First-principles data

ScInTeSe [No. 160] by r2SCAN+rVV10 -> number of electrons in occupied 5p states per Te atom 4.6, occupied Te 5p band center relative to the valence band maximum -3.19 eV, number of electrons in occupied 4p states per Se atom 4.7, occupied Se 4p band center relative to the valence band maximum -3.70 eV
KBiO2 [C2/c] by r2SCAN -> number of electrons in occupied 2p states per O atom 5.0, occupied O 2p band center relative to the valence band maximum -2.03 eV